We ran r²SCAN on the V_{As}^{×} defect in tetragonal Zr2Cu2Si2AsP [P4mm, No. 99] (32-atom cell, from the pure elements) and found that its ΔE_f is 2.5 eV.
When the V_{Zn}^{×} defect in hexagonal MgZnO2 [P63mc, No. 186] (32-atom cell, from the pure elements) is calculated with LDA (remark: doubtful: it includes the strain energy of another functional's geometry), the ΔE_f is 6.3 eV.
We ran SCAN+rVV10 on a neutral F vacancy in Li2WF6 [P-31m] (27-atom cell, from the pure elements) (remark: doubtful: it includes the strain energy of another functional's geometry) and found that its ΔE_f is 6.1 eV.
When a neutral H interstitial in SrBeAsH [P3m1] (36-atom cell, from the pure elements) is calculated with LDA (remark: doubtful: it includes the strain energy of another functional's geometry), the ΔE_f is 1.1 eV.